Computed values

At the r2SCAN+rVV10 level, C18H18BNO in P-1 shows a hole effective mass at 12° from [110] of 11 mₑ and a hole effective mass at 12° from [1−10] of 13 mₑ.
At the DFT (r2SCAN) level, Ga3PtBa4 in Pmm2 shows a cell volume per atom of 33.6 Å³ per atom.
According to DFT (r2SCAN), GaZn3Cu4Sr2 in P-4m2 has a Sr 4d projected DOS at the Fermi level (states/eV per Sr atom) of 0.60, a Cu 3d projected DOS at the Fermi level (states/eV per Cu atom) of 0.077, a Zn 3d projected DOS at the Fermi level (states/eV per Zn atom) of 0.007, a Ga 4s projected DOS at the Fermi level (states/eV per Ga atom) of 0.035 and a Ga 4p projected DOS at the Fermi level (states/eV per Ga atom) of 0.77.
According to hybrid DFT (HSE06), Bi2Sr4S in I4/mmm has a computed E_g^dir of 0.88 eV, a computed fundamental gap including spin–orbit effects of 0.41 eV and a computed min. direct gap (incl. SOC) of 0.41 eV.
According to DFT (r2SCAN), CoTa4Ge in P4/mcc has a R at λ = 450 nm of 52 %, a R at λ = 550 nm of 53 %, a R at λ = 633 nm of 53 % and a R at λ = 650 nm of 53 %.
At the DFT (r2SCAN) level, AlFePt2 in Pmmm shows a ρ × λ (worst axis) of 62.0 ×10⁻¹⁶ Ω m².
At the r2SCAN with spin–orbit coupling level, CaB2S4 in P2_1/c shows a valence-band spin splitting of 0.00 meV, a valence-band linear Rashba/Dresselhaus spin-splitting coefficient of 0.00 eV Å, a spin splitting of the conduction band of 0.00 meV and a linear spin-splitting coefficient of the conduction band of 0.00 eV Å.
According to DFT (r2SCAN), Zn5Y4Ca in P4/mmm has a ρ × λ (worst axis) of 20.6 ×10⁻¹⁶ Ω m².